## Sc2PSb in P4/mmm
HSE06 results
frequency of the lowest Γ-point optical mode (negative values denote imaginary frequencies): 90.52 cm^-1